Calculated properties

- (112̄0) ordered In₁.₅Al₀.₅O₃ surface in P6̄m2, 6.8 Å slab: r2SCAN+rVV10 EA 4.63 eV
- CuBiO3 in P21/c, (001) surface, 16.7 Å film: hybrid DFT (HSE06) EA 4.42 eV
- (1 1 0) Ti₂In₂O₇ surface in C2/m, 15.6 Å slab: DFT (r2SCAN) EA 4.00 eV
- (1 0 0) BiBaLi surface in P4/nmm, 10.0 Å slab: DFT (PBEsol) EA 2.56 eV
- Sn2InSbTe5 in Cmc21, sheet, 1 layer: rVV10 EA 4.20 eV
- (1 0 0) FeCaO₂Cl surface in C2/m, 18.7 Å slab: DFT (r2SCAN) (remark: not the ground state) EA 5.10 eV
- Cu2SnCl6 in R-3, sheet, 1 layer: vdW-DF-cx EA 5.24 eV
- (112̄0) BiMnCsCl₆ surface in P312, 13.7 Å slab: AM05 EA 3.51 eV
- (1 1 0) WNiO₄ surface in P2/c, 10.6 Å slab: LDA+U (remark: not the ground state) EA 6.26 eV
- Cu2CrSe4 in I-42m, sheet, 1 layer: DFT-LDA EA 4.79 eV
- Bi₂Sb₂S₃Te₃, two-dimensional (2D) nanosheet: HISS EA 4.58 eV
- RuCuBr₆ in C2/m, two-dimensional (2D) nanosheet, thickness 1 layer: HSE06+D3(BJ) (remark: doubtful: this k-mesh is coarse for a metal) EA 5.78 eV
- HgTeCl in P1̄, two-dimensional (2D) nanosheet, 4L: HSE06+D3 EA 4.31 eV
- ordered In₀.₅Ga₀.₅As, film, in (110) orientation,, ≈8 Å thick, As → Sb substitution at the outermost As sites: HISS+SOC EA 3.71 eV
- PtZrSe₂Te₂ in Cm, two-dimensional (2D) nanosheet, 2L: DFT-LDA (remark: doubtful) EA 5.10 eV
- (1 1 0) B3 AlAs surface, 12.1 Å slab: SCAN EA 4.26 eV [measured: AlAs (zincblende, F-43m): electron affinity 3.5 eV (298 K)]